Simulation summary

Within LAK on r2SCAN geometries, an O atom (bonded to 3 In and 1 Ga; 2.77 Å from the defect) at interstitial H (charge +1; as a hydroxyl; nearest metals Ga at 2.3 Å, Ga at 2.6 Å, In at 2.8 Å, In at 3.1 Å and In at 3.1 Å) in amorphous InGaZnO4 (cooled at 3 K/ps) (remark: such values missed their lab check; a learned potential made the glass) is found to have a ¹⁷O quadrupolar coupling constant C_Q of -2.09 MHz.
An O atom (bonded to 2 In and 1 Ga; 3.28 Å from the defect) at an O vacancy (charge 0; the missing O was bonded to 3 In and 1 Zn; nearest metals In at 1.7 Å, In at 1.9 Å, Zn at 2.2 Å, In at 2.7 Å and In at 3.5 Å) in a-In–Ga–Zn–O with cation ratio In:Ga:Zn = 5:1:3 was studied in r²SCAN (remark: such values missed their lab check; a learned potential made the glass), where its ¹⁷O quadrupolar coupling constant C_Q equals 5.06 MHz and its asymmetry parameter of the nuclear quadrupole interaction equals 0.35.